Task: estimate the r²SCAN+rVV10 result for C12H15NO6 [P21].
Answer: electric field gradient Vzz at N -7.27 ×10²¹ V/m², EFG asymmetry parameter η at the N site 0.48, magnitude of CQ(N) 3.59 MHz and maximum nitrogen nuclear quadrupole resonance (NQR) frequency 3.13 MHz